DFT results

crystal  case  method  remark  net Bader charge on the adsorbate [e]  work function change on adsorption [eV]  highest harmonic wavenumber of the adsorbate [cm-1]
Ru(EtCp)(dmpd) adsorbed on Ru(0001) precovered with 10.1 H per nm²  1.59 nm² cell, dmpd: 2,4-dimethylpentadienyl  rev-vdW-DF2  the search may have missed a lower arrangement of the layer  0.20  -1.33  3146